Y-Cr-Co compound Y8CrCo15 in R-3m, no. 166 by DFT (r2SCAN) -> density 7.27 g/cc, formation energy with respect to competing phases 69 meV/atom, cohesive energy 4.53 eV atom⁻¹, DOS at the Fermi level 0.54 per eV per atom
magnesium aluminum oxide Mg2Al2O5 in P-1, no. 2 by DFT (r2SCAN) -> formation energy -3.15 eV atom⁻¹
MnCoAs in P-62m, (20-21) surface by DFT (r2SCAN) -> E_vac − E_F 4.28 eV
MgCd2FeSn2O8 in P2221, double counting: following, bands: pbesol, kelvin: 600 by PBEsol+DMFT at 600 K -> relative DMFT spectral weight of the magnetic ions at the poorer gap edge (taken as 0 for no gap or a gap set by a wide band) 5 %
Ge5C2F2 in P2_1/m, no. 11 by r2SCAN+rVV10 -> density 4.26 g/cc, formation energy with respect to competing phases 96 meV/atom, cohesive energy 4.81 eV atom⁻¹, DOS at the Fermi level 0.04 per eV per atom
scandium molybdenum oxide ScMoO2 in P6_3/mmc, no. 194 by DFT (r2SCAN) -> net spin moment 0.00 μB/atom
Mn2SiTeF6 in Fdd2 by r2SCAN+U -> net spin moment 0.00 μB/atom
titanium niobium oxide Ti2NbO5 in Cc, no. 9 by r2SCAN+U -> density 4.99 g/cc, formation energy with respect to competing phases 54 meV/atom
lanthanum manganese fluoride LaMnF6 in P2_1/m, no. 11 by r2SCAN+U -> formation energy -3.61 eV atom⁻¹
CaCuNiTe3 in P3 by DFT (r2SCAN) -> net spin moment 0.03 μB/atom
sodium iron arsenide Na3FeAs2 in Ibam, no. 72 by DFT (r2SCAN) -> maximum local magnetic moment 3.25 μB, magnetic polarization J 0.00 T, E(lowest non-FM order) − E(FM) -337 meV per magnetic atom
W-Ni-Ru compound WNiRu in P-6m2, no. 187 by DFT (r2SCAN) -> density 14.38 g/cc, formation energy with respect to competing phases -5 meV/atom, cohesive energy 6.36 eV atom⁻¹, DOS at the Fermi level 0.52 per eV per atom